Crystal  Space group  Functional  Absorption cross section per particle volume (C_abs/V) for a small sphere immersed in water, 400 to 700 nm [μm²/μm³]  Absorption cross section per particle volume (C_abs/V) for a small sphere immersed in water, 700 to 1350 nm [μm²/μm³]
Mg₂Ir₃In  Cmmm  r2SCAN meta-GGA  21  8.1
Cu₄AgBi  F-43m  r2SCAN meta-GGA  16  2.9